DFT results

formula; symmetry; functional; remark; result
ε-oxovanadium(V) phosphate; Cc, monoclinic; G0W0 from r2SCAN; -; "smallest direct bandgap in single-shot GW (G₀W₀) with spin–orbit effects 3.76 eV; calculated G₀W₀+SOC gap difference E_g(direct) − E_g(fundamental) 0.02 eV"
Ru₂Y₃Te₂; R-3m, rhombohedral; r2SCAN; the magnetic order is undecided; "maximum on-site magnetic moment 0.51 μ_B; magnetization 0.08 T; magnitude of the spin polarisation P at the Fermi energy 22 %; energy of the lowest non-ferromagnetic order relative to the ferromagnetic state 1 meV per magnetic atom"
GaBaGeH; P3m1, trigonal; r2SCAN; -; r2SCAN-calculated ε_inf 15.31
BiPbTh₂Po₂; P-4m2, tetragonal; r2SCAN+rVV10; -; "ρ 11.17 g/cc; decomposition energy ΔE_d (compound minus competing phases) -7 meV atom⁻¹; cohesive energy 4.76 eV atom⁻¹; DOS at E_F 0.33 per eV per atom"
InMg₂RbCl₆; P6₃/mmc, hexagonal; HSE06+D3; -; magnetization M 0.00 μB per atom
Zr2PdH2; I4/mmm; linear response in PBEsol; -; electron-phonon coupling strength 0.61
AlLi₃GeO₅; C2/c, monoclinic; r2SCAN; -; magnetization M 0.00 μB per atom
HfSb₂O₆; P3, trigonal; r2SCAN; -; formation enthalpy -2.10 eV atom⁻¹
Hg₂Mn₄Sr₃P₆; C2/m, monoclinic; r2SCAN+rVV10; -; formation enthalpy -0.82 eV atom⁻¹
Li2SO4·H2O; P21; r2SCAN; -; "maximum longitudinal piezoelectric stress coefficient 0.80 C/m2; maximum e31,f 0.46 C/m2; lowest eigenvalue of the piezoelectric strain tensor d_3jk (field along polar axis 3) -2.2 pC/N; max. thickness-shear k² 6.5 %"
Al₄AgLi₃Te₈; P-4, tetragonal; r2SCAN; -; atomic volume 30.3 Å3/atom
AlNaSiS₄; I-4, tetragonal; LDA; -; "maximum longitudinal piezoelectric stress coefficient 0.46 C/m2; d_33,max 18.9 pC/N; largest g_33 over all crystal orientations 217.4 mV m/N; maximum shear piezoelectric coefficient 78.4 pC/N; hydrostatic piezoelectric coefficient d_h 0.0 pC/N; maximum thickness-extensional electromechanical coupling k_t² 5.4 %"
LaSb₂Te; Cmcm, orthorhombic; r2SCAN; -; magnetization M 0.00 μB per atom
AlBeRe₃Si₄; Imm2, orthorhombic; HSE06; -; atomic volume 12.6 Å3/atom
Ru₂Y₅; C2/c, monoclinic; r2SCAN+rVV10; -; "signed spin polarisation of the current (majority +, minority −) 0.0 %; √⟨v_F²⟩ 2.03 10⁵ m/s; min. plasma freq. over all directions 1.56 eV; ρ_0λ 33.9 10⁻¹⁶ Ω m²; resistivity × electron MFP, best axis 29.3 10⁻¹⁶ Ω m²; highest ρλ among the transport axes 43.1 10⁻¹⁶ Ω m²"
CoSeCl; Pmmn, orthorhombic; r2SCAN+rVV10; the magnetic order is undecided; magnetization M 0.00 μB per atom